We ran PET-MAD-S 1.6 (machine-learned potential) on D022 vanadium trialuminide (space group I4/mmm, no. 139) ((001) biaxial strain, ε = +2.4%) and found that its cell volume per atom is 15.0 Å³ per atom.

We ran GGA-PBEsol on GaAlB$_{2}$N$_{4}$ (space group Amm2, no. 38) (-1% [100] uniaxial strain) and found that its lattice parameter a is 2.777 Å, its b-axis lattice constant is 5.603 Å, its c lattice constant is 8.382 Å, its mass per unit volume is 4.440 g cm⁻³, its mean nearest-neighbour distance is 1.689 Å and its minimum first-shell distance around Ga is 1.884 Å.